DFT results

BaRhAl₆ in P4/mmm, No. 123, neutral Al on the Rh site (Al_Rh), 32-atom supercell by DFT-LDA → near-Fermi-level density of states (DOS, window half-width ≈ 0.4 eV) 0.331 states/eV per atom
Ta₃Mo in Fm3̄m, No. 225, neutral Mo-site vacancy (V_Mo), 32-atom supercell by MS0 → near-Fermi-level density of states (DOS, window half-width ≈ 0.4 eV) 1.053 states/eV per atom
Ca2Mg5Y in I4/mmm, neutral Ca interstitial, 32-atom cell by DFT (PBEsol) → near-Fermi-level density of states (DOS, window half-width ≈ 0.4 eV) 0.705 states/eV per atom
Ti₇VC₄ in R3m, No. 160, Zr dopant on a Ti site (Zr_Ti) (site 2 of 3), 14.3% Zr doping by DFT (PBEsol) → near-Fermi-level density of states (DOS, window half-width ≈ 0.4 eV) 0.632 states/eV per atom
Y4AlZn5 in Amm2 by HSE06 hybrid DFT → near-Fermi-level density of states (DOS, window half-width ≈ 0.4 eV) 0.636 states/eV per atom
Ta₃B₂ in P4/mbm, No. 127 by BEEF-vdW → near-Fermi-level density of states (DOS, window half-width ≈ 0.4 eV) 0.290 states/eV per atom
ZrTiGeSi₃ in C222₁, No. 20, neutral Zr on the Ge site (Zr_Ge), 36-atom supercell by r2SCAN meta-GGA → near-Fermi-level density of states (DOS, window half-width ≈ 0.4 eV) 0.391 states/eV per atom
CaF2-type PtAl₂, W dopant on a Pt site (W_Pt), 1 out of 8 by DFT-LDA → near-Fermi-level density of states (DOS, window half-width ≈ 0.4 eV) 0.474 states/eV per atom
Ba₃LaFe₂O₉ in P3̄m1, No. 164, neutral La on the Ba site (La_Ba) (12-fold site), 30-atom supercell by r2SCAN meta-GGA → near-Fermi-level density of states (DOS, window half-width ≈ 0.4 eV) 0.123 states/eV per atom, spin polarization ratio near the Fermi energy 98.99 %, total magnetic moment per cell 15 μ_B, maximum site-projected spin moment 3.165 μ_B
CeNi9Si2 in I41/amd, neutral Ni-on-Si antisite, 24-atom cell by DFT (PBEsol) → near-Fermi-level density of states (DOS, window half-width ≈ 0.4 eV) 1.387 states/eV per atom
SrIrIn₂Ga₂ in Pmma, No. 51 by HSE06 hybrid DFT → near-Fermi-level density of states (DOS, window half-width ≈ 0.4 eV) 0.236 states/eV per atom
Sr₃Pd₇In₂ in R3̄m, No. 166, Ba dopant on a Sr site (Ba_Sr) (20-fold site), 1 out of 12 by DFT (PBEsol) → near-Fermi-level density of states (DOS, window half-width ≈ 0.4 eV) 0.430 states/eV per atom